| Crystal | Space group | System | Functional | Remark | Result |
|---|---|---|---|---|---|
| TiCo2Al2 | #139 | at 6 gigapascals | r2SCAN | doubtful | lowest optical phonon at the zone centre (negative if imaginary) 176.0 cm⁻¹ |
| Nb5W | C2/m | - | PBEsol | - | bulk modulus 200 GPa |
| Nb4VMo | #164 | - | MACE-MPA-0 (machine-learned potential) | without LO-TO splitting | highest zone-center phonon frequency 227 cm⁻¹ |
| ordered Hf0.5Ti1.5NbN3 | #149 | - | r2SCAN | - | volume 10.6 Å³ per atom |